Computed values

## Ba4IrO6 (barium iridium oxide) (space group R-3c, rhombohedral), (02-21) surface plane, top layer a half-occupied layer of Ba2Ir, then O
r²SCAN results
highest filled level of the slab below the vacuum: 2.07 eV
tensile surface stress averaged over directions: 0.7 N/m